Calculated properties

Sc₅Se₄Sn [I4/m] was studied in DFT (r2SCAN), where its N(E_F) with SOC equals 0.48 per eV per atom.
Within DFT (r2SCAN), Pd₂PtSn₄ [R3̄m] is found to have a N(E_F) with SOC of 0.33 per eV per atom.
Within DFT (r2SCAN), Ca₂PtRuSn₄ [Amm2] is found to have a N(E_F) with SOC of 0.37 per eV per atom.
AlCs₂O₁₂Te₃ [R3̄m] was studied in DFT (r2SCAN), where its N(E_F) with SOC equals 0.30 per eV per atom.
Within DFT (r2SCAN), Hf2IrGe2 [C2/m] is found to have a N(E_F) with SOC of 0.43 per eV per atom.
AlSb₃V₂ [P4̄m2] was studied in DFT (r2SCAN), where its N(E_F) with SOC equals 0.22 per eV per atom.
Within DFT (r2SCAN), AlAmO₃ [I4/mcm] is found to have a N(E_F) with SOC of 0.23 per eV per atom.
CuNi₂Pt₂ [Immm] was studied in DFT (r2SCAN), where its N(E_F) with SOC equals 0.79 per eV per atom and its cohesive energy with SOC equals 4.70 eV atom⁻¹.